compound  symmetry  case  method  remark  result
amorphous As₂Se₃ with one added Ni atom  -  midgap Fermi level  r2SCAN+rVV10 on r2SCAN geometries  the same calculation in r2SCAN missed its lab check; a learned potential made the glass; the guest binds to a flaw of the glass in some cells  q of the most stable charge state 0.00 e
cubic Sc₂O₃  #206  Zr_Sc-N_O associate, charge 0, C1 symmetry, atom: the defect's N, with 1 Zr and 3 Sc as neighbours  r²SCAN  -  Einstein wavenumber ν̃_E in the stiffest direction with the remaining atoms held fixed 678 cm⁻¹; second-highest vibrational wavenumber from the single-atom partial Hessian (all other atoms frozen) 545 cm⁻¹; lowest vibrational wavenumber from the single-atom partial Hessian (all other atoms frozen) 490 cm⁻¹
wurtzite GaN  -  K_Ga center, charge 0, spin 1, about Cs symmetry, nucleus: K with 5 N at 2.35 to 3.05 Å, part of the defect, 2.35 Å from the atom with the most spin  r2SCAN on HSE06 geometries  the sign means little, as η is near 1  ³⁹K quadrupole coupling χ = eQV_zz/h 3.73 MHz
B(C₂H₄NO₂)(OH)₂(aq) + H₂O = B(C₂H₄NO₂)(OH)₃⁻ + H⁺  -  ligand, in any protonation state: glycinate  ωB97M-V/SMD//B3LYP-D4 with 12 explicit outer waters  this method missed its lab check; the method's mean absolute error on like measurements is 1.6 log units  acidity constant pK_a at 25 °C 7.2; standard-state reaction Gibbs free energy (25 °C) 41.1 kJ/mol
clean wurtzite ZnO(101̄0)  -  F atom (in ClF2; bonded to Cl, and to Zn of the surface) of reacted ClF3 (split into ClF2 (on O and Zn) and F (on Zn)), 0.75 nm⁻² coverage  PBEsol ΔSCF on r2SCAN+rVV10 geometries  not checked against measurements; other products may be lower; less sure, as electrons probably drifted into a level that the hole pulls down  F 1s BE shift from the 3-atom average of F bonded to Cl in gas-phase ClF₃ -3.38 eV
α-Al₂O₃  -  V_O-C_Al associate, net spin moment: 0 μB for charge +3, 1 μB for charge +2, metastable defect configuration for charge +2  r²SCAN  it has rearranged away from the named sites; one charge is never the lowest (negative U); an unsure charge correction; such values missed their lab check  ΔE_rel at q = +3, initial geometry q = +2 1.73 eV; Huang-Rhys parameter for charge state +3, from the relaxed geometry of charge state +2 27; effective phonon frequency ħΩ for charge state +3 in the +3/+2 configuration coordinate diagram 57 meV; ΔE_rel at q = +2, initial geometry q = +3 1.64 eV; Huang-Rhys parameter for charge state +2, from the relaxed geometry of charge state +3 26; effective phonon frequency ħΩ for charge state +2 in the +3/+2 configuration coordinate diagram 57 meV
a regular Al-O bond near the interface of Al2O3 on Si(001)  -  1.8 Å into the amorphous Al2O3 from interface 1, the upper (001) face of Si against Al2O3, total charge 0, reaction: Al-O + H2O → Al-OH + H-O  HSE06  one path at one site in one model; an end point may not be fully relaxed; more than one step, with one saddle converged; not checked against measurements  reverse barrier 0.82 eV
Si(110), with one H on each top Si atom  -  etch step (*Si)(*SiH)2SiI + HI(g) → (*SiH)2SiI2 + *SiH (HI breaking the Si-Si back bond), 1.25 nm² cell  rev-vdW-DF2//r2SCAN+rVV10  not checked against measurements  ΔE_ads prior to reaction (< 0 when bound) -0.22 eV; ΔE (separated reactants → product) -0.33 eV
O vacancy near the interface of HfO2/SiO2 on Si(001) (model 2)  -  1.0 Å into the amorphous SiO2 from interface 3, the second interface of SiO2 with HfO2, at a site bonded to 2 Si, Fermi level at the VBM of Si, against O2 molecules  HISS  one site in one model; not checked against measurements  ΔH_f (q = +1) 6.52 eV; ΔH_f (q = 0) 6.09 eV
the reaction SiClI* → SiCl* + I* on Ni/Si-terminated NiSi(010) (axes b < a < c)  -  -  harmonic transition-state theory on optB88-vdW//rev-vdW-DF2  the same calculation in rev-vdW-DF2 missed its lab check on barriers  log₁₀ of the forward rate constant k_f (s⁻¹) at 200 °C 10.4; log₁₀ of the forward rate constant k_f (s⁻¹) at 300 °C 10.8; log₁₀ of the forward rate constant k_f (s⁻¹) at 400 °C 11.2; log10 of the site-normalized backward rate constant in s⁻¹ at unit coverages, 300 °C 7.9
hexagonal Ta₂AlC  #194  vacancy-mediated lanthanum diffusion, occupying the Al lattice site, associated with a missing Al atom  PBEsol on r2SCAN geometries  not checked against measurements; the host rearranges differently round the pair and the lone vacancy; in the lowest pair an atom of Ta has filled the Al vacancy and left its own site empty  binding energy of the solute–vacancy pair (positive values mean binding) 0.71 eV
Zn on Hf's site near the interface of amorphous HfO2 on amorphous InGa3Zn2O8  -  2.5 Å into the amorphous HfO2 from interface 2, at a site bonded to 6 O  TASK  one site in one model; the glass itself may hold the carrier; includes a wider rearrangement of the stack; involves a charge at which the stack's own anions bond to each other; the same calculation in HSE06 missed its lab check  defect level (+3/+2) above E_V of a-InGa₃Zn₂O₈ 0.16 eV
gas-phase protolysis MoCp2Cl2 + HCl → MoCpCl3 + CpH  -  -  transition-state theory with Eckart tunneling on ωB97M-V//ωB97X-D3(BJ)  this method missed its lab check on rates; part of the path wasn't followed, so the barrier may be higher; needs a change of spin, so may be far slower; another path, which needs no crossing of spins, may set the rate  common logarithm of the limiting high-pressure second-order rate constant in cm³/(molecule·s) at 100 °C via the triplet pathway -31.0; common logarithm of the limiting high-pressure second-order rate constant in cm³/(molecule·s) at 200 °C via the triplet pathway -27.2; common logarithm of the limiting high-pressure second-order rate constant in cm³/(molecule·s) at 300 °C via the triplet pathway -24.6; common logarithm of the limiting high-pressure second-order rate constant in cm³/(molecule·s) at 400 °C via the triplet pathway -22.8
HfZrO₄  #7  V_O-W_Hf associate, polar orthorhombic phase, Hf and Zr in alternate (001) planes, charge -1, spin 1/2, on the O site with 1 Hf and 2 Zr at a mean 2.11 Å, about C1 symmetry, nucleus: Zr with 7 O at 2.03 to 2.32 Å, 3.44 Å from the atom with the most spin  r2SCAN on HSE06 geometries  hardly checked against measurements for such a metal; this charge is never the stable one; the ground state is unsure; the isotropic part lacks core polarization; in a test radical the isotropic part was over 25% off the all-electron value  ⁹¹Zr anisotropic hyperfine coupling constant b (A∥ = a + 2b) 0.38 MHz
gaseous SiCl3(hfac)  -  name: trichloro(hexafluoroacetylacetonato)silane  binary-encounter-Bethe (BEB) theory on Hartree-Fock orbitals with an ωB97M-V threshold  not checked against measurements  ⟨σ_ion v⟩ for Maxwellian electrons at kT_e = 2 eV 1.8e-16 m³/s; ⟨σ_ion v⟩ for Maxwellian electrons at kT_e = 3 eV 2e-15 m³/s; ⟨σ_ion v⟩ for Maxwellian electrons at kT_e = 5 eV 1.8e-14 m³/s; ⟨σ_ion v⟩ for Maxwellian electrons at kT_e = 10 eV 1.2e-13 m³/s
TaB2  P6/mmm  O trapped at a vacancy of Ta, O next to 2 B  r²SCAN  the real crystal is probably full of vacancies, unlike this ideal one  O vibrational energy ħω (lowest of three modes, frozen host lattice) 62 meV; O LVM energy (middle of 3 modes, fixed host) 83 meV; highest O vibrational frequency ħω in the rigid-lattice approximation 88 meV
polar orthorhombic (Pca21) HfO2 with Si on 6.25% of the cation sites and Sn on 6.25% of the cation sites  -  stress-free, one quasi-random Hf28Si2Sn2O64 cell, uniform polarization reversal with the polar and spacer layers swapping roles  r2SCAN+rVV10  the polar phase is strongly distorted  average anion displacement during polarization switching, measured against the cations 0.352 Å; average dynamical charge per anion along the switching path -1.90 e
polar Pca2₁ Hf₀.₅Zr₀.₅O₂ containing Li on 6.25% of cation sites together with compensating O-site vacancies on 4.69% of O sites  -  zero stress, single Hf₁₅Zr₁₅Li₂O₆₁ SQS, lowest-energy unconstrained switching path found, 32 f.u. reversed  HSE06 on r2SCAN+rVV10 geometries  not checked against measurements; the polar phase is strongly distorted  polarisation switching barrier 10.2 meV per formula unit
magnesium and hafnium co-doped GaN, hexagonal BN-like polymorph with planarity enforced, 8.33% and 8.33% of cation sites respectively  -  0% biaxial strain relative to the wurtzite phase's (0001) plane, one Ga₄₀Mg₄Hf₄N₄₈ SQS cell  LDA  the same calculation in HSE06 missed its lab check  theoretical electronic band gap (counting any defect levels) 1.8 eV
amorphous In-Ga mixed oxide with a molar In-to-Ga ratio of 1:2  -  Ga atom (neighbours O at 1.86, 1.92, 2.11 and 2.25 Å; H at 1.53 Å; nearest metal Ga at 2.85 Å; 1.53 Å from the defect) at an O vacancy holding two H (charge 0; as two H on metals; the missing O was bonded to 2 In and 1 Ga; nearest metals Ga at 1.9 Å, Ga at 2.7 Å, In at 2.9 Å, Ga at 3.2 Å and In at 3.3 Å)  r²SCAN  such values missed their lab check; a learned potential made the glass  ⁷¹Ga quadrupolar coupling constant C_Q -42.9 MHz; η_Q 0.49
elementary step HCOOH* → COOH* + H* on Cl-covered Ir(111) with 7.8 preadsorbed Cl atoms per nm²  -  simulation cell of 1.03 nm² in the surface plane  RPBE//rev-vdW-DF2  the layer rearranges into a higher form than its reference, and a lower one may exist; the search may have missed a lower arrangement of the layer  barrier height from the adsorbed reactant to the transition state 1.42 eV; reverse barrier height, E_b,rev, from products at infinite separation on the surface 0.84 eV; apparent activation energy relative to the gas-phase reactant 1.48 eV
cubic MgZn₇Se₈  #216  As_Se center, ordered-alloy host, Wyckoff position 16e, coordinated by 4 Zn atoms (mean bond length 2.47 Å)  HSE06  not checked against measurements  spectral width of the emission at T = 300 K (e⁻ capture, initial q = 0) 0.34 eV
bare (1̄11) surface of monoclinic HfO₂  -  reaction NH3 → NH2* + H* (dissociative adsorption), periodic cell with a 1.31 nm² cross section  r2SCAN+rVV10  -  TS bond length of the new H-O bond 1.10 Å; TS bond length of the new N-Hf bond 2.17 Å; saddle-point distance R(H···N) of the bond broken in the reaction 1.54 Å; lower bound on the imaginary frequency of the transition state 218 cm⁻¹
Ge(111):H (1 ML H on the top Ge atoms) after adsorption of 2.4 O per nm²  -  lateral cell area of 1.25 nm²  r2SCAN+rVV10  -  number of severed backbonds in the slab cell 0
bare InP(110)  -  C atom (in C2H6In; bonded to 3 H and In; C-In 2.16 Å) of the adsorbed product of the step InMe3 → InMe2* + Me*, coverage 0.68 per nm²  PBEsol ΔSCF on r2SCAN+rVV10 geometries  its lab check passed, but had no case like this; the product may have lower forms  C 1s core ionization energy (relative to the vacuum level of the surface with no adsorbate, calibrated using one experimental peak) 288.73 eV
O(2×2)/Ru(0001) surface with hcp-site O at 1/4 ML coverage  -  C atom (bonded to O and Co, and to 3 Ru of the surface; one of 3 alike) of intact adsorbed Co(CO)3(NO), 0.99 nm⁻² coverage  RPBE ΔSCF on r2SCAN+rVV10 geometries  its lab check passed, but had no case like this  BE(C 1s) relative to the Fermi edge with single-line experimental calibration 285.40 eV
aqueous cleavage of the Si-H bond of SiH-H on an edge of a ten-atom cage cut from silicon and capped with H, as on a (100) face (a cluster model of silicon) by HF2⁻ with NH4⁺  -  explicit solvation by 3 extra waters, 1 molar etchant in preassociated form, associative channel  ωB97M-V/C-PCM//B3LYP-D4  this method missed its lab check; the change with temperature is unreliable  lg(k/s⁻¹) per bond from Eyring theory at 80 °C and c(preassociated etchant) = 1 mol/L -2.0
hydroxylated m-ZrO₂(1̄11) slab with 4.5 bridge-bonded OH per nm² of surface  -  N atom (bonded to 2 C and Zr, and to Zr of the surface; one of 2 alike) of intact adsorbed Zr(NEtMe)4, 0.75 nm⁻² coverage  HSE06 ΔSCF on r2SCAN+rVV10 geometries  its lab check passed, but had no case like this; a bond of the surface opens  N 1s core ionization energy (relative to the vacuum level of the surface with no adsorbate, calibrated using one experimental peak) 402.26 eV
CaF2  Fm-3m  Ge migration by the interstitial mechanism, path: the lowest for long-range travel, charge +2  r²SCAN  depends on the cell's size; not checked against measurements  activation barrier for hopping 2.12 eV; migration volume ΔV_m = ∂E_m/∂P 17.0 Å^3; biaxial strain sensitivity of the activation energy for migration, (001) plane, tension positive, signed minimum over orientations -171 meV/%; rate of change of the diffusion barrier with equibiaxial tensile strain in the (001) plane, highest value over orientations -96 meV/%; lowest (signed) strain coefficient of the migration energy among orientations, under uniaxial tension along [110] -108 meV/%; max. dE_m/dε over orientations (uniaxial stress ∥ [110], tensile ε > 0) 57 meV/%
the aqueous equilibrium [Fe(H2O)6]³⁺ + C9H6NO⁻ ⇌ [Fe(C9H6NO)(H2O)4]²⁺ + 2 H2O  -  ligand, in any protonation state: 8-hydroxyquinolinate  ωB97M-V/SMD//B3LYP-D4 with 12 explicit outer waters  this method missed its lab check; the method's mean absolute error on like measurements is 2.5 log units; a ligand is largely a radical, so the oxidation state is only formal  common logarithm of the equilibrium binding constant at 25 °C 12.8; standard-state reaction Gibbs free energy (25 °C) -73.2 kJ/mol
diamond(111), with one H on each top C atom, after replacing 13.7 H per nm² by Cl  -  removal of one surface atom as CCl4(g), 0.88 nm² cell  r2SCAN+rVV10  not checked against measurements; an upper bound; its electronic state is in doubt; this coverage is unstable against its neighbours, or a lower structure was missed  lowest removal energy found among the sites, with any ligands supplied by the surface 1.10 eV
Mo(110)–monoclinic HfO₂(010)–Mo(110) junction with O added at an areal density of 5.6 nm⁻²  -  O atom (bonded to 1 Mo at 2.01 Å and 2 Hf at 2.03 to 2.05 Å; 2.9 Å from the defect's centre; 1.9 Å into the monoclinic HfO2(010) from the electrode's outer plane) at N on O's site (1.7 Å into the monoclinic HfO2(010) from the electrode's outer plane) in a stack  PBEsol ΔSCF on r2SCAN geometries  atoms' shifts narrowly missed their lab check; one small model of the interface  O 1s core-level shift relative to the same atom in the defect-free structure -0.09 eV; initial-state term of ΔE_B(O 1s) relative to the same atom in the defect-free model -0.07 eV; final-state term of ΔE_B(O 1s) relative to the same atom in the defect-free model -0.02 eV